{"compound": "MnGa4", "space_group": "Im-3m", "system": "-1% biaxial strain in the (001) plane", "method": "r2SCAN", "atomic volume [Å³/atom]": 17}
{"compound": "rhombohedral BaTiF₆ (barium hexafluorotitanate)", "space_group": "R-3m, No. 166", "system": "+2.4% uniaxial strain along [11-20]", "method": "PET-OMat-S (machine-learned potential)", "atomic volume [Å³/atom]": 15}
{"compound": "cubic HfAuAl", "space_group": "F-43m, No. 216", "system": "+0.5% biaxial strain in the (001) plane", "method": "LDA", "atomic volume [Å³/atom]": 20}
{"compound": "Fr2MnI2Cl4", "space_group": "I4/mmm", "system": "-0.5% biaxial strain in the (001) plane", "method": "r2SCAN+rVV10", "atomic volume [Å³/atom]": 33}